Calculated properties

crystal & symmetry & method & result \\
\hline
YMnIn5 & P4/mmm & r²SCAN & V/N 23.7 Å³ per atom \\
lanthanum platinum silver silicide (La$_2$Pt$_3$AgSi$_4$) & P-4m2 & r²SCAN & shear modulus μ 64.6 GPa; elastic modulus (E) 168 GPa; ν 0.30; ρ 9.66 g cm⁻³; bulk modulus 141 GPa; universal anisotropy index A^U 0.29 \\
erbium rhodium silicide (Er$_2$RhSi$_3$) & P6$_3$/mmc & r²SCAN & ω$_p$ 2.81 eV; square root of the mean-square Fermi velocity 4.87 ×10⁵ m/s; λ × ρ$_0$ 32.6 ×10⁻¹⁶ Ω m²; lowest Drude plasma frequency 2.80 eV; maximum plasma frequency 2.84 eV; ρ × λ (best axis) 29.1 ×10⁻¹⁶ Ω m² \\
thallium lead manganese chloride (TlPbMnCl$_6$) & P1 & HSE06 & max abs(m) in Mn atomic spheres 3.72 μB \\
potassium silver magnesium chloride (K$_3$AgMgCl$_6$) & R-3m & r²SCAN+rVV10 & shortest Mg–Cl distance 2.52 Å; shortest Ag–Cl distance 2.76 Å; shortest K–Cl distance 3.06 Å \\
CsK2CoO2 & I4/mmm & r²SCAN & m$_h$ (∥ ab) 5.9 mₑ \\
Y$_4$CoPt$_3$ intermetallic & Pmm2 & r²SCAN & heat of formation -1.00 eV/atom \\
Ba5InAl5 & P-6m2 & r²SCAN & 3p-projected electron count per Al site in the occupied bands 2.6; occupied Al 3p band centre relative to E$_F$ -2.19 eV \\
BaSrSb & F-43m & r²SCAN+rVV10 & unscreened Drude plasma energy 2.74 eV; energy of the lowest plasmon mode 0.88 eV; interband absorption onset energy 1.04 eV; photon-energy span of the clear window above the plasmon 0.16 eV; α$_s$ (opaque sample) 71 %; T$_{lum}$ (film thickness 10 nm) 67 % \\
PdSeO3 & C2/m & r²SCAN+rVV10 & m$_e$*[010] 0.73 mₑ; electron effective mass along a direction 19° from [100] 0.93 mₑ; electron effective mass along a direction 19° from the reciprocal axis c* 7.1 mₑ \\
C$_{10}$H$_{10}$O$_2$ & P-1 & r²SCAN+rVV10 & electron density-of-states effective mass 5.1 mₑ; conduction band effective density of states N$_c$ at 300 K 2.9e+20 cm^-3; energy separation to the next conduction band 0.14 eV; hole effective mass 13 mₑ; hole DOS effective mass 13 mₑ; effective DOS N$_v$ (T = 300 K) 1.2e+21 cm^-3 \\
Ag2HgSF2 & Cmcm & r²SCAN & r2SCAN band gap before spin-orbit correction 1.28 eV \\
Fe$_3$Ge$_2$O$_8$ & P2$_1$/c & r²SCAN+U & mean atoms-in-molecules (AIM) basin volume for Fe 8.2 Å3; mean atoms-in-molecules (AIM) basin volume for Ge 7.8 Å3; mean atoms-in-molecules (AIM) basin volume for O 13.1 Å3 \\
HfPtZn$_2$ intermetallic & F-43m & r²SCAN & optical absorption per unit volume of a small spherical particle in water between 400 and 700 nm 15 μm²/μm³; optical absorption per unit volume of a small spherical particle in water between 700 and 1350 nm 2.9 μm²/μm³ \\
BKS$_3$Tl$_2$ & P2$_1$/m & r²SCAN with spin–orbit coupling & spin splitting ΔE$_{VB}$ 0.00 meV; spin-splitting parameter α of the valence band 0.00 eV Å; SOC-induced conduction-band spin splitting 0.00 meV; conduction-band spin-splitting constant α 0.00 eV Å \\
scandium palladium telluride (Sc$_2$Pd$_9$Te) & P4/mmm & r²SCAN & R(450 nm) 62 %; R(550 nm) 55 %; R(633 nm) 54 %; R(650 nm) 53 % \\
MgRuAs & P-62m & r²SCAN & optical absorption per unit volume of a small spherical particle in water between 400 and 700 nm 17 μm²/μm³; optical absorption per unit volume of a small spherical particle in water between 700 and 1350 nm 5.6 μm²/μm³ \\
MoGe2 & P6222 & r²SCAN & bulk-to-shear modulus ratio 1.51; longitudinal sound velocity v$_L$ 6.13 km/s; transverse speed of sound 3.63 km/s; Debye-averaged speed of sound 4.02 km/s; characteristic Debye temperature Θ 485 K; minimal lattice thermal conductivity (k$_{min}$) 1.2 W/(m K) \\
Y4CuGa3 & P4/mmm & r²SCAN & net magnetic moment μ 0.00 μB per atom \\
Heusler Pd2MnGe & Fm-3m & r²SCAN & 4d-projected electron count per Pd site in the occupied bands 9.4; occupied Pd 4d band centre relative to E$_F$ -3.62 eV; 3d-projected electron count per Mn site in the occupied bands 5.5; occupied Mn 3d band centre relative to E$_F$ -3.37 eV; 4s-projected electron count per Ge site in the occupied bands 1.5; occupied Ge 4s band centre relative to E$_F$ -9.42 eV \\
magnesium manganese niobium oxide (Mg$_2$MnNbO$_6$) & P1 & r²SCAN+U & 3d-projected electron count per Mn site in the occupied bands 4.9; manganese 3d band centre (filled states only, valence band top at zero) -3.63 eV; 4d-projected electron count per Nb site in the occupied bands 2.5; niobium 4d band centre (filled states only, valence band top at zero) -4.73 eV; 2p-projected electron count per O site in the occupied bands 5.1; oxygen 2p band centre (filled states only, valence band top at zero) -3.22 eV \\
MoRhCu intermetallic & Imm2 & r²SCAN & V/N 13.6 Å³ per atom \\
MoSe$_6$Te$_2$W$_3$ & P-6m2 & r²SCAN+rVV10 & first-order pressure coefficient of the electronic gap 54.2 meV/GPa; calculated dE_g/d ln V -2.08 eV; calculated change in the smallest direct energy gap per unit volumetric strain -2.08 eV; bulk modulus 38.3 GPa \\
Ti$_3$Au$_2$ intermetallic & I4/mmm & r²SCAN & shear modulus μ 54.4 GPa; elastic modulus (E) 144 GPa; ν 0.33; ρ 10.4 g cm⁻³; bulk modulus 140 GPa; universal anisotropy index A^U 1.3 \\